Computed values

boron nitride in P6_3mc, #186, wurtzite-type, sheared along [2-1-10] on (0001) with the remaining stresses relaxed to zero; r2SCAN meta-GGA; ΔV/V0 at shear strain γ = 1.4% 0.0 %; ΔV/V0 at shear strain γ = 3.5% 0.0 %; ΔV/V0 at shear strain γ = 7% 0.1 %; ΔV/V0 at shear strain γ = 10.5% 0.2 %; ΔV/V0 at shear strain γ = 14% 0.4 %; ΔV/V0 at shear strain γ = 17.5% 0.6 %
Ni2Al3 in P-3m1, D513 structure, in tension along [10-10], other stresses relaxed; r2SCAN meta-GGA; volumetric strain at a tensile strain of 15% 7.4 %; volumetric strain at a tensile strain of 17.5% 8.3 %; volumetric strain at a tensile strain of 20% 8.9 %; volumetric strain at a tensile strain of 22.5% 9.3 %
titanium aluminide in P4/mmm, #123, L1₀ lattice, sheared in the [100] direction on the (001) plane, remaining stresses relaxed; r2SCAN meta-GGA (remark: run without spin, though a magnetic state lies lower at the highest stress; past the first instability in r2SCAN); ΔV/V0 at shear strain γ = 21% 3.2 %; ΔV/V0 at shear strain γ = 22% 3.4 %; ΔV/V0 at shear strain γ = 22.8% 3.5 %; ΔV/V0 at shear strain γ = 23.6% 3.6 %
Ge in Fd-3m, ordered alloy with Al on 1 of 16 Ge sites, neutral Ge15Al cell of symmetry F-43m, in shear on (111) along [11-2], other stresses relaxed; r2SCAN meta-GGA; ΔV/V0 at shear strain γ = 1.4% 0.0 %; ΔV/V0 at shear strain γ = 3.5% 0.0 %; ΔV/V0 at shear strain γ = 7% 0.0 %; ΔV/V0 at shear strain γ = 10.5% -0.1 %; ΔV/V0 at shear strain γ = 14% -0.2 %; ΔV/V0 at shear strain γ = 17.5% -0.5 %